At the hybrid DFT (HSE06) level, rhombohedral Sr2MgV2O8 [R-3m] (remark: doubtful: the cell and its end members may not have kept one structure) shows an excess enthalpy over a mechanical mixture of R-3m Sr3V2O8 and R-3m Mg3V2O8 of 101 meV atom⁻¹.